Calculated properties

Formula, Space group, Case, Theory, Remark, Result
Au4GeSb3, Pm-3m, "neutral Ge on the Au site (next to 6 Sb), 32-atom host supercell", HSE03, doubtful, DOS within ~0.4 eV of EF 0.429 states/eV per atom
NiC4N2H8O4, C2/m, "two-dimensional structure, N = 2 layers", HSEsol, -, electron affinity (EA) 2.71 eV
TiHf4NbC6, P3m1, "P substituting for C (site 1 of 6), 1 in 24", optB88-vdW, doubtful: it includes the strain energy of another functional's geometry, substitutional energy 1.05 eV
Cd2Hg2Zn4Se5S3, Pm, -, PET-OMAD-S (machine-learned potential), -, cell volume per atom 24.0 Å³ per atom
WMo3S2Te6, Cm, "neutral S vacancy (next to 3 Mo), 24-atom cell", DFT-HSE06, -, calculated largest spacing between adjacent energy levels near the Fermi level 0.282 eV; calculated energy of the lowest unoccupied state relative to the highest occupied state 0.282 eV
MoN, P31c, "Mg substituting for Mo (site 1 of 2), 1 in 24", r²SCAN+SOC, -, DOS within ~0.4 eV of EF 0.377 states/eV per atom
Ca3Mg2In3, Immm, "(010) face, film 4.9 angstroms in thickness", DFT-PBEsol, -, surface energy 0.56 J/m^2
LiPbBr3, P21/m, "Zn replacing Li, 1 out of 6", r²SCAN+SOC, doubtful: it includes the strain energy of another functional's geometry, substitutional energy 2.94 eV
Cu2STe, I-42d, "neutral S-on-Cu antisite, 32-atom cell", DFT-PBEsol, -, DOS within ~0.4 eV of EF 0.611 states/eV per atom
Mg7InSn2, I4/mmm, -, MS0, -, DOS within ~0.4 eV of EF 0.256 states/eV per atom
YSc2Al3N6, P-3m1, "neutral missing Sc atom, supercell size: 48 atoms, reference: pure elements", DFT-PBEsol, -, ΔEf 9.40 eV
MnAgZn, P4/nmm, -, DFT-r2SCAN, -, cell volume per atom 13.7 Å³ per atom